Computed values

- F_O defect in amorphous InGaZnO<sub>4</sub> with a low mass density of 5.24 g cm⁻³, site mean: DFT (r2SCAN) (remark: a learned potential made the glass; not checked against measurements) reaction energy ΔE for V_O (charge 0) + ½F<sub>2</sub> → filled site (charge +1) with E<sub>F</sub> at the conduction band minimum (negative if favourable) -4.54 eV, reaction energy ΔE for V_O (charge +2) + ½F<sub>2</sub> → filled site (charge +1) with E<sub>F</sub> at the conduction band minimum (negative if favourable) -4.56 eV
- one F atom replacing one O atom in amorphous Ga-Zn oxide (Ga:Zn atomic ratio 1:5), O site with Ga–O = 1.81 Å and Zn–O = 1.86, 1.92 Å before defect formation: HISS (remark: a learned potential made the glass; not checked against measurements; one site in one model) reaction energy ΔE for V_O (charge 0) + ½F<sub>2</sub> → filled site (charge +1) with E<sub>F</sub> at the conduction band minimum (negative if favourable) -4.15 eV, reaction energy ΔE for V_O (charge +2) + ½F<sub>2</sub> → filled site (charge +1) with E<sub>F</sub> at the conduction band minimum (negative if favourable) -4.79 eV
- substitutional chlorine impurity (Cl_O) in amorphous In-Ga-Zn-O of composition In:Ga:Zn = 5:1:3, oxygen position formerly bound to one gallium (1.88 Å) and three indium atoms (2.16, 2.18, 2.23 Å): DFT (r2SCAN) (remark: a learned potential made the glass; not checked against measurements; one site in one model) reaction energy ΔE for V_O (charge 0) + ½Cl<sub>2</sub> → filled site (charge +1) with E<sub>F</sub> at the conduction band minimum (negative if favourable) -1.19 eV, reaction energy ΔE for V_O (charge +2) + ½Cl<sub>2</sub> → filled site (charge +1) with E<sub>F</sub> at the conduction band minimum (negative if favourable) 0.00 eV
- one N atom replacing one O atom in amorphous Ga-Zn oxide (Ga:Zn atomic ratio 2:1), O site, d(Ga–O) = 1.81, 1.88 Å and d(Zn–O) = 1.99 Å in the defect-free cell: DFT (r2SCAN) (remark: a learned potential made the glass; not checked against measurements, and a related check on crystals missed; one site in one model) reaction energy ΔE for V_O (charge 0) + ½N<sub>2</sub> → filled site (charge -1) with E<sub>F</sub> at the conduction band minimum (negative if favourable) -0.11 eV, reaction energy ΔE for V_O (charge +2) + ½N<sub>2</sub> → filled site (charge -1) with E<sub>F</sub> at the conduction band minimum (negative if favourable) 0.17 eV
- substitutional nitrogen impurity (N_O) in amorphous In-Ga-Zn-O of composition In:Ga:Zn = 5:1:6, original local environment of the O site: 2 Zn at 2.02 and 2.24 Å, 2 In at 2.14 and 2.36 Å: DD-PBE0 (remark: a learned potential made the glass; not checked against measurements, and a related check on crystals missed; one site in one model) reaction energy ΔE for V_O (charge 0) + ½N<sub>2</sub> → filled site (charge -1) with E<sub>F</sub> at the conduction band minimum (negative if favourable) 1.00 eV, reaction energy ΔE for V_O (charge +2) + ½N<sub>2</sub> → filled site (charge -1) with E<sub>F</sub> at the conduction band minimum (negative if favourable) 0.54 eV
- substitutional fluorine impurity (F_O) in amorphous In-Ga-Zn-O of composition In:Ga:Zn = 4:2:3, site mean: DFT (r2SCAN) (remark: a learned potential made the glass; not checked against measurements) reaction energy ΔE for V_O (charge 0) + ½F<sub>2</sub> → filled site (charge +1) with E<sub>F</sub> at the conduction band minimum (negative if favourable) -4.89 eV
- N on O's site in amorphous In-Ga-Zn oxide (In:Ga:Zn = 1:1:4), mean over sites: HSE06 (relaxed in HSE06) (remark: a learned potential made the glass; not checked against measurements, and a related check on crystals missed; the sites that gave a value needn't be typical) reaction energy ΔE for V_O (charge 0) + ½N<sub>2</sub> → filled site (charge -1) with E<sub>F</sub> at the conduction band minimum (negative if favourable) 0.36 eV, reaction energy ΔE for V_O (charge +2) + ½N<sub>2</sub> → filled site (charge -1) with E<sub>F</sub> at the conduction band minimum (negative if favourable) -0.15 eV
- one F atom replacing one O atom in amorphous In-Zn oxide (In:Zn atomic ratio 1:2), site mean: HISS (remark: a learned potential made the glass; not checked against measurements) reaction energy ΔE for V_O (charge +2) + ½F<sub>2</sub> → filled site (charge +1) with E<sub>F</sub> at the conduction band minimum (negative if favourable) -4.58 eV
- F on O's site in amorphous In-Ga oxide (In:Ga = 1:2), at an O site originally bonded to Ga at 1.84 Å, Ga at 1.88 Å, In at 2.17 Å: hybrid DFT (HSE06) (remark: a learned potential made the glass; not checked against measurements; one site in one model) reaction energy ΔE for V_O (charge 0) + ½F<sub>2</sub> → filled site (charge +1) with E<sub>F</sub> at the conduction band minimum (negative if favourable) -4.51 eV, reaction energy ΔE for V_O (charge +2) + ½F<sub>2</sub> → filled site (charge +1) with E<sub>F</sub> at the conduction band minimum (negative if favourable) -3.16 eV
- substitutional fluorine impurity (F_O) in amorphous In-Ga-Zn-O of composition In:Ga:Zn = 1:3:2, O site with Ga–O = 1.87 Å and In–O = 2.07, 2.07 Å before defect formation: DFT (r2SCAN) (remark: a learned potential made the glass; not checked against measurements; one site in one model) reaction energy ΔE for V_O (charge 0) + ½F<sub>2</sub> → filled site (charge +1) with E<sub>F</sub> at the conduction band minimum (negative if favourable) -4.18 eV, reaction energy ΔE for V_O (charge +2) + ½F<sub>2</sub> → filled site (charge +1) with E<sub>F</sub> at the conduction band minimum (negative if favourable) -5.10 eV
- Cl on O's site in amorphous In-Ga-Zn oxide (In:Ga:Zn = 2:3:1), at an O site originally bonded to Ga at 1.84 Å, Ga at 1.85 Å, In at 2.16 Å: hybrid DFT (HSE06) (remark: a learned potential made the glass; not checked against measurements; one site in one model) reaction energy ΔE for V_O (charge 0) + ½Cl<sub>2</sub> → filled site (charge +1) with E<sub>F</sub> at the conduction band minimum (negative if favourable) -1.83 eV, reaction energy ΔE for V_O (charge +2) + ½Cl<sub>2</sub> → filled site (charge +1) with E<sub>F</sub> at the conduction band minimum (negative if favourable) -2.26 eV
- N on O's site in amorphous In-Ga-Zn oxide (In:Ga:Zn = 3:1:2), at an O site originally bonded to In at 2.10 Å, In at 2.18 Å, In at 2.21 Å, In at 2.27 Å: DD-PBE0 (remark: a learned potential made the glass; not checked against measurements, and a related check on crystals missed; one site in one model) reaction energy ΔE for V_O (charge 0) + ½N<sub>2</sub> → filled site (charge -1) with E<sub>F</sub> at the conduction band minimum (negative if favourable) 0.03 eV, reaction energy ΔE for V_O (charge +2) + ½N<sub>2</sub> → filled site (charge -1) with E<sub>F</sub> at the conduction band minimum (negative if favourable) -0.26 eV